Calculated properties

- Si [Fd-3m], interstitial Mo at the Lomer edge dislocation, Burgers vector 1/2⟨110⟩, line along ⟨110⟩, glide plane (001), core structure: 5/7 ring, one defect per 15.4 Å of line: r2SCAN meta-GGA (remark: this method missed its lab check; the crystal between the cell's cores is strongly sheared) Eb to the dislocation (Eb > 0 attractive), EF − E_VBM = 0.21 eV 0.73 eV, Eb to the dislocation (Eb > 0 attractive), EF − E_VBM = 0.54 eV 0.73 eV
- gallium mononitride (GaN) [#186], interstitial Cu at the threading mixed (a+c) dislocation, 1/3⟨11-23⟩ dislocation on (11̄00), line parallel to [0001], energetically preferred core among those found, defect–defect distance along the line 10.4 Å: r2SCAN meta-GGA (remark: this method missed its lab check in Si; the core shifts or is rebuilt, so it depends on the defects' spacing; may not be converged with the cell's size; the clean core glided as it trapped holes) Eb to the dislocation (Eb > 0 attractive), EF − E_VBM = 0.5 eV 3.79 eV, Eb to the dislocation (Eb > 0 attractive), EF − E_VBM = 1.99 eV 4.89 eV
- indium monophosphide (InP) [#216], As_P substitutional defect at a 90° Shockley partial with In core, Burgers vector 1/6⟨112⟩, line along ⟨110⟩, glide plane (111), core structure: glide set, with the double-period reconstruction, one defect per 16.7 Å of line: HSE06 on r2SCAN geometries (remark: the same calculation in r2SCAN missed its lab check in Si) Eb to the dislocation (q = 0, Eb > 0 attractive) 0.18 eV
- wolfram (W) [#229], substitutional Ag on the W site at the 1/2⟨111⟩ edge dislocation, dislocation with b = 1/2⟨111⟩ lying along ⟨112⟩ in the (110) slip plane, defect–image distance 7.7 Å along the line: r2SCAN on PBEsol geometries (remark: this method missed its lab check) Eb to the dislocation, positive if attractive 1.39 eV
- carborundum (SiC) [#216], O_C substitutional defect at a 30° Shockley partial with Si core, Burgers vector 1/6⟨112⟩, line along ⟨110⟩, glide plane (111), core structure: glide set, with its core atoms paired along the line, one defect per 12.3 Å of line: dielectric-dependent r2SCAN hybrid on r2SCAN geometries (remark: the same calculation in r2SCAN missed its lab check in Si) Eb to the dislocation (q = +2, Eb > 0 attractive) 0.48 eV
- iridium (Ir) [#225], Ir-site Zn impurity at the 60° dislocation (b = 1/2⟨110⟩), dislocation with b = 1/2⟨110⟩ lying along ⟨110⟩ in the (111) slip plane, defect–image distance 8.1 Å along the line: RPBE on PBEsol geometries (remark: the same calculation in r2SCAN missed its lab check in other metals) Eb to the dislocation, positive if attractive 0.53 eV
- gallium monoarsenide (GaAs) [#216], Ga-site As in the core of the 90° Ga-core Shockley partial, Burgers vector 1/6⟨112⟩, line along ⟨110⟩, glide plane (111), core structure: glide set, with the double-period reconstruction, one defect per 16.0 Å of line: HSE06 on r2SCAN geometries (remark: the same calculation in r2SCAN missed its lab check in Si; includes the potential of a charged line, which depends on the cell) binding energy to the dislocation (positive = attractive) for a mid-gap Fermi level, charge state +2 at the core and +1 in the bulk 1.70 eV, Eb to the dislocation (q = +2, Eb > 0 attractive) 1.88 eV, Eb to the dislocation (q = +1, Eb > 0 attractive) 1.52 eV
- elemental rhodium (Rh) [#225], substitutional Al on the Rh site at the 1/2⟨110⟩ edge dislocation, dislocation with b = 1/2⟨110⟩ lying along ⟨112⟩ in the (111) slip plane, defect–image distance 9.3 Å along the line: DFT (PBEsol) (remark: the same calculation in r2SCAN missed its lab check in other metals) Eb to the dislocation, positive if attractive 0.29 eV
- germanium (Ge) [#227], P_Ge at the 30° Shockley partial, Burgers vector 1/6⟨112⟩, line along ⟨110⟩, glide plane (111), core structure: glide set, with its core atoms paired along the line, one defect per 16.1 Å of line: dielectric-dependent r2SCAN hybrid on r2SCAN geometries (remark: the same calculation in r2SCAN missed its lab check in Si; an electronic state is unsure) Eb to the dislocation (q = +1, Eb > 0 attractive) 0.29 eV
- elemental ruthenium (Ru) [#194], H interstitial at the 1/3⟨11-20⟩(0001) edge dislocation, slip vector 1/3⟨11-20⟩, slip plane (0001), line sense along ⟨1-100⟩, linear defect density 1 per 9.3 Å: r2SCAN on PBEsol geometries (remark: this method missed its lab check in other metals) Eb to the dislocation, positive if attractive 0.47 eV
- molybdenum (Mo) [#229], substitutional Ir on the Mo site at the 1/2⟨111⟩ screw dislocation, Burgers vector b = 1/2⟨111⟩, ξ = ⟨111⟩, linear defect density of 1 per 8.1 Å: r2SCAN on PBEsol geometries (remark: this method missed its lab check in other metals) Eb to the dislocation, positive if attractive 0.78 eV
- GaP [F-43m], interstitial Ni at the P core of the 30° Shockley partial, Burgers vector 1/6⟨112⟩, line along ⟨110⟩, glide plane (111), core structure: glide set, with its core atoms paired along the line, one defect per 15.4 Å of line: r2SCAN meta-GGA (remark: this method missed its lab check in Si; includes the potential of a charged line, which depends on the cell) Eb to the dislocation (Eb > 0 attractive), EF − E_VBM = 0.29 eV 0.70 eV, Eb to the dislocation (Eb > 0 attractive), EF − E_VBM = 1 eV 0.96 eV
- AlN [P63mc], Fe on Al's site at the threading edge (a-type) dislocation, Burgers vector 1/3⟨11-20⟩, line along [0001], glide plane (1-100), core structure: 4 ring, one defect per 10.0 Å of line: r2SCAN meta-GGA (remark: this method missed its lab check in Si; the clean core has a lower form, which was corrected for; the core shifts or is rebuilt, so it depends on the defects' spacing) Eb to the dislocation (Eb > 0 attractive), EF − E_VBM = 0.56 eV 1.09 eV, Eb to the dislocation (Eb > 0 attractive), EF − E_VBM = 3.09 eV 1.89 eV
- carbon (C) [#227], B_C at the extrinsic Frank partial, Burgers vector 1/3⟨111⟩, line along ⟨110⟩, fault plane (111), core structure: 5/7 ring, with every atom fourfold, one defect per 10.1 Å of line: HSE06 on r2SCAN geometries (remark: the same calculation in r2SCAN missed its lab check in Si) Eb to the dislocation (q = -1, Eb > 0 attractive) 1.12 eV
- columbium (Nb) [#229], H interstitial at the 1/2⟨111⟩ edge dislocation, dislocation with b = 1/2⟨111⟩ lying along ⟨112⟩ in the (110) slip plane, defect–image distance 8.0 Å along the line: DFT (PBEsol) (remark: the same calculation in r2SCAN missed its lab check in other metals) Eb to the dislocation, positive if attractive 0.18 eV